Al2Se3 (space group Pna21), +1.6% uniaxial strain along [100], other dimensions held by TPSSh → calculated direct band gap 1.749 eV; vs measured: unstrained Al2Se3 (wurtzite, P63mc): band gap = 3.1 eV (298 K)